Hf₂Sn₂S₅O₃ (Cm) was studied in GGA-PBE (remark: doubtful: the cell and its end members may not have kept one structure), where its ΔE_mix vs. P-421m HfSnO₄ and P-421m HfSnS₄ equals 83.64 meV per atom.